Crystal  Symmetry  Case  Functional  Remark  Result
BaRu₂O₅  Cmmm, no. 65  -  DFT-r2SCAN  -  heat of formation -1.61 eV/atom
Zr2WSe7  P1  -  r²SCAN+rVV10  -  mass density 6.18 g cm⁻³; energy above the convex hull of competing phases 55 meV/atom; cohesion energy 5.02 eV/atom; total density of states (TDOS) at EF 0.04 per eV per atom
NiNb₂N₃  P-62m, no. 189  -  DFT-r2SCAN  -  mass density 7.35 g cm⁻³; cohesion energy 6.19 eV/atom; total density of states (TDOS) at EF 0.345 per eV per atom
ThMn₃Ni₂  P6/mmm, no. 191  -  DFT-r2SCAN  -  largest atom-resolved magnetic moment 3.60 μB; spontaneous magnetization 0.00 T; spin polarization ratio at the Fermi energy (absolute value) 0.00 %; energy of the lowest non-ferromagnetic order relative to the ferromagnetic state -86 meV per magnetic atom
ZnNiZrO₅  P2/c, no. 13  -  r²SCAN+U  -  mean atomic volume 10.8 Å3/atom
magnesium sulfide  F-43m, no. 216  -  DD-RSH-CAM  -  calculated energy by which the lowest direct gap exceeds the band gap with the DD-RSH-CAM functional 0.00 eV
PtAu2ZrO5  Pm  -  DFT-r2SCAN  -  net spin moment 0.00 μB/atom
LaZnSiSb  P-3m1  -  r²SCAN+rVV10  -  net spin moment 0.00 μB/atom
α-magnesium sesquicarbide  -  -  DFT-r2SCAN  -  modulus of rigidity (G) 49 GPa; modulus of elasticity in tension 127 GPa
Sr₃MoTe₅  Amm2, no. 38  -  DFT-r2SCAN  -  mass density 5.08 g cm⁻³; energy above the convex hull of competing phases 317 meV/atom; cohesion energy 3.63 eV/atom; total density of states (TDOS) at EF 0.19 per eV per atom
Ni5Pt7  P4/mmm  -  r²SCAN, under hydrostatic pressure  -  bulk modulus K under hydrostatic loading 236 GPa
mercuric fluoride  P4₂/mnm, no. 136  type: fluorite  the RPA on a second structure type (on r²SCAN's orbitals)  -  RPA energy difference E(fluorite) − E(this structure) -53 meV/atom; absolute value of ΔE_RPA relative to the fluorite polymorph 53 meV/atom
SrTiCu  Imma, no. 74  -  DFT-r2SCAN  -  net spin moment 0.00 μB/atom
MgTiS₂Cl₂  P-3m1, no. 164  -  rev-vdW-DF2  -  mean atomic volume 20.7 Å3/atom
TiIn₂Sn  Pmma, no. 51  -  DFT-r2SCAN  -  heat of formation -0.12 eV/atom
LiMn6O12  P2/m  -  DFT-HSE06  -  mass density 5.09 g cm⁻³; energy above the convex hull of competing phases 94 meV/atom
ZrNbWN₅  Pnma, no. 62  -  DFT-r2SCAN  -  mean atomic volume 12.9 Å3/atom
Nb₃TcO₁₀  I4/mmm, no. 139  -  DFT-r2SCAN  -  compression modulus 175 GPa
Mn3Zn  Pmmn  -  DFT-r2SCAN  -  mean atomic volume 14.5 Å3/atom
Zn4HfN4  C2/c  -  DFT-r2SCAN  -  calculated bandgap 1.40 eV
Sr₂AlGeRu₂O₁₀  Pc, no. 7  -  r²SCAN+U  -  modulus of rigidity (G) 42 GPa; modulus of elasticity in tension 114 GPa
BaBiCuF7  P21/c  -  DFT-r2SCAN  the magnetic order is undecided  largest atom-resolved magnetic moment 0.76 μB; spontaneous magnetization 0.00 T; energy of the lowest non-ferromagnetic order relative to the ferromagnetic state -1 meV per magnetic atom
Ge₃WN₄  P3m1, no. 156  -  DFT-r2SCAN  -  net spin moment 0.00 μB/atom
Co₁₉NiAl₁₅  I4, no. 79  -  DFT-r2SCAN  -  modulus of rigidity (G) 105 GPa; modulus of elasticity in tension 263 GPa
BiIr₂O₇  P2/c, no. 13  -  r²SCAN+rVV10  the magnetic order is undecided  net spin moment 0.04 μB/atom
BeAlSiBC₃  Pnma, no. 62  -  a learned potential, on a structure that the potential relaxed and DFT didn't  -  mean atomic volume of the structure optimised with a machine-learned potential and not with DFT 10.07 Å3/atom; MLFF formation energy E_form of the MLFF-optimised structure without DFT re-optimisation -0.052 eV/atom; energy relative to competing phases from a machine-learning potential, on a geometry optimized with the potential but not with DFT 228 meV/atom
Ba₂GaO₃  Pc, no. 7  -  DFT-r2SCAN  -  net spin moment 0.00 μB/atom
iridium trioxide  Fd-3m, no. 227  (211) surface  DFT-r2SCAN  -  WF 6.83 eV
BaCoInO₄  P2₁/m, no. 11  -  r²SCAN+U  -  net spin moment 0.00 μB/atom
InMoO₆  P2, no. 3  -  r²SCAN+rVV10  -  heat of formation -1.58 eV/atom
Al₄SbAs₃  P-43m, no. 215  -  r²SCAN+rVV10  -  mass density 3.89 g cm⁻³; energy above the convex hull of competing phases 30 meV/atom; cohesion energy 3.85 eV/atom
Y4ZrSi  Pbcm  -  DFT-r2SCAN  the magnetic order is undecided  largest atom-resolved magnetic moment 0.42 μB; spontaneous magnetization 0.00 T; spin polarization ratio at the Fermi energy (absolute value) 0.00 %; energy of the lowest non-ferromagnetic order relative to the ferromagnetic state -2 meV per magnetic atom